DFT results

With PET-OMAD-S (machine-learned potential), we obtain for Hf2NbMoSi4 (space group Pmmm) a formation energy from the elements of -0.36 eV/atom.
With PBEsol, we obtain for BiSi3 (space group Im-3m) (+1% biaxial strain in the (001) plane) an atomic volume of 20.8 A^3/atom.
Calculations on rhombohedral HfTi4V2N7 (space group No. 160) with PBE yield a formation energy from the elements of -1.46 eV/atom.
With PBEsol, we obtain for orthorhombic NbMoO5 (space group No. 38) (biaxial ε_∥ = +2.4%, (001) plane) (remark: doubtful) an E_strain of 20.61 meV atom⁻¹.
Calculations on tetragonal KMgYN2 (space group No. 115) (at p = 2 GPa) with TPSS yield an atomic volume of 20.9 A^3/atom.
Calculations on rhombohedral Cd2TiSnO6 (space group No. 146) with PBEsol yield an atomic volume of 12.4 A^3/atom.
With PBEsol, we obtain for tetragonal Ca2ZnO2Cl2 (space group No. 139) (at p = 5 GPa) a calculated direct gap E_g,dir of 3.082 eV.
With MACE-MPA-0 (machine-learned potential), we obtain for hexagonal PbHfSi3O9 (space group No. 188) a lowest zone-center optical phonon frequency (negative if imaginary) of 11.97 1/cm.